1. ScTaO4 [P2_1/c]: r²SCAN+rVV10 energy separation to the next conduction band at the CBM 0.59 eV, closest approach in energy of the top valence band to the next lower band around the VBM 0.26 eV, minimum eigenvalue of the hole effective-mass tensor 2.01 m₀, effective hole mass mh* along the direction of largest mass 2.85 m₀, energy separation between the VBM and the opposite-spin valence band edge 0.00 eV, energy separation between the highest and second-highest valence bands at the VBM k-point 0.26 eV
2. Mg2ZnO3 [I4/mmm]: r2SCAN meta-GGA energy separation to the next conduction band at the CBM 4.70 eV, closest approach in energy of the top valence band to the next lower band around the VBM 0.46 eV, minimum eigenvalue of the hole effective-mass tensor 0.59 m₀, energy separation between the VBM and the opposite-spin valence band edge 0.00 eV, energy separation between the highest and second-highest valence bands at the VBM k-point 0.65 eV
3. Ag2MgGeS4 [I-4]: r2SCAN meta-GGA energy separation to the next conduction band at the CBM 1.40 eV, closest approach in energy of the top valence band to the next lower band around the VBM 0.15 eV, minimum eigenvalue of the hole effective-mass tensor 1.95 m₀, effective hole mass mh* along the direction of largest mass 2.24 m₀, energy separation between the VBM and the opposite-spin valence band edge 0.00 eV, energy separation between the highest and second-highest valence bands at the VBM k-point 0.21 eV
4. Cs5AuI4 [C2/m]: r²SCAN+rVV10 energy separation to the next conduction band at the CBM 0.42 eV, closest approach in energy of the top valence band to the next lower band around the VBM 0.54 eV, minimum eigenvalue of the hole effective-mass tensor 2.11 m₀, effective hole mass mh* along the direction of largest mass 15.75 m₀, energy separation between the VBM and the opposite-spin valence band edge 0.00 eV, energy separation between the highest and second-highest valence bands at the VBM k-point 0.70 eV
5. SiC [Pbca]: r2SCAN meta-GGA energy separation to the next conduction band at the CBM 0.56 eV, closest approach in energy of the top valence band to the next lower band around the VBM 0.16 eV, minimum eigenvalue of the hole effective-mass tensor 0.51 m₀, effective hole mass mh* along the direction of largest mass 1.44 m₀, energy separation between the VBM and the opposite-spin valence band edge 0.00 eV, energy separation between the highest and second-highest valence bands at the VBM k-point 0.22 eV; vs observed: SiC (4H, P63mc): hole mass = 1 m_e (density-of-states)
6. BeTe [P6_3mc]: r²SCAN+rVV10 energy separation to the next conduction band at the CBM 0.17 eV, closest approach in energy of the top valence band to the next lower band around the VBM 0.00 eV, minimum eigenvalue of the hole effective-mass tensor 0.55 m₀, effective hole mass mh* along the direction of largest mass 0.83 m₀, energy separation between the VBM and the opposite-spin valence band edge 0.00 eV, energy separation between the highest and second-highest valence bands at the VBM k-point 0.00 eV
7. CuMgBeAlS4 [I-4]: r2SCAN meta-GGA energy separation to the next conduction band at the CBM 0.56 eV, closest approach in energy of the top valence band to the next lower band around the VBM 0.01 eV, minimum eigenvalue of the hole effective-mass tensor 3.40 m₀, effective hole mass mh* along the direction of largest mass 5.08 m₀, energy separation between the VBM and the opposite-spin valence band edge 0.00 eV, energy separation between the highest and second-highest valence bands at the VBM k-point 0.04 eV
8. ringwoodite (Mg2SiO4): r2SCAN meta-GGA energy separation to the next conduction band at the CBM 1.93 eV, closest approach in energy of the top valence band to the next lower band around the VBM 0.00 eV, minimum eigenvalue of the hole effective-mass tensor 4.23 m₀, effective hole mass mh* along the direction of largest mass 4.23 m₀, energy separation between the VBM and the opposite-spin valence band edge 0.00 eV, energy separation between the highest and second-highest valence bands at the VBM k-point 0.06 eV
9. InGa2AlO6 [Pna2_1]: r²SCAN+rVV10 energy separation to the next conduction band at the CBM 2.74 eV, closest approach in energy of the top valence band to the next lower band around the VBM 0.00 eV, minimum eigenvalue of the hole effective-mass tensor 11.64 m₀, effective hole mass mh* along the direction of largest mass 15.66 m₀, energy separation between the VBM and the opposite-spin valence band edge 0.00 eV, energy separation between the highest and second-highest valence bands at the VBM k-point 0.00 eV
10. KTbCl4 [P4/nbm]: r²SCAN+rVV10 energy separation to the next conduction band at the CBM 0.58 eV, closest approach in energy of the top valence band to the next lower band around the VBM 0.00 eV, minimum eigenvalue of the hole effective-mass tensor 2.30 m₀, energy separation between the VBM and the opposite-spin valence band edge 0.00 eV, energy separation between the highest and second-highest valence bands at the VBM k-point 0.00 eV
11. Na2SrGeS4 [I-42m]: r2SCAN meta-GGA energy separation to the next conduction band at the CBM 1.79 eV, closest approach in energy of the top valence band to the next lower band around the VBM 0.08 eV, minimum eigenvalue of the hole effective-mass tensor 1.28 m₀, effective hole mass mh* along the direction of largest mass 2.51 m₀, energy separation between the VBM and the opposite-spin valence band edge 0.00 eV, energy separation between the highest and second-highest valence bands at the VBM k-point 0.13 eV
12. LiZn2Be2AlS6 [Pna2_1]: r2SCAN meta-GGA energy separation to the next conduction band at the CBM 0.11 eV, closest approach in energy of the top valence band to the next lower band around the VBM 0.00 eV, minimum eigenvalue of the hole effective-mass tensor 1.25 m₀, effective hole mass mh* along the direction of largest mass 1.75 m₀, energy separation between the VBM and the opposite-spin valence band edge 0.00 eV, energy separation between the highest and second-highest valence bands at the VBM k-point 0.01 eV
13. weberite-type Gd3NbO7 [Cmcm]: r²SCAN+rVV10 energy separation to the next conduction band at the CBM 0.04 eV, closest approach in energy of the top valence band to the next lower band around the VBM 0.05 eV, minimum eigenvalue of the hole effective-mass tensor 1.18 m₀, effective hole mass mh* along the direction of largest mass 3.97 m₀, energy separation between the VBM and the opposite-spin valence band edge 0.00 eV, energy separation between the highest and second-highest valence bands at the VBM k-point 0.08 eV
14. MgGa2SiN4 [I-42m]: r2SCAN meta-GGA energy separation to the next conduction band at the CBM 0.59 eV, closest approach in energy of the top valence band to the next lower band around the VBM 0.48 eV, minimum eigenvalue of the hole effective-mass tensor 0.84 m₀, effective hole mass mh* along the direction of largest mass 1.65 m₀, energy separation between the VBM and the opposite-spin valence band edge 0.00 eV, energy separation between the highest and second-highest valence bands at the VBM k-point 0.66 eV
15. Mg3Te2Se [Cc]: r²SCAN+rVV10 energy separation to the next conduction band at the CBM 0.97 eV, closest approach in energy of the top valence band to the next lower band around the VBM 0.00 eV, minimum eigenvalue of the hole effective-mass tensor 0.61 m₀, effective hole mass mh* along the direction of largest mass 2.93 m₀, energy separation between the VBM and the opposite-spin valence band edge 0.00 eV, energy separation between the highest and second-highest valence bands at the VBM k-point 0.07 eV
16. cubic Si3N4: r²SCAN+rVV10 energy separation to the next conduction band at the CBM 0.00 eV, closest approach in energy of the top valence band to the next lower band around the VBM 0.00 eV, minimum eigenvalue of the hole effective-mass tensor 0.88 m₀, effective hole mass mh* along the direction of largest mass 0.88 m₀, energy separation between the VBM and the opposite-spin valence band edge 0.00 eV, energy separation between the highest and second-highest valence bands at the VBM k-point 0.49 eV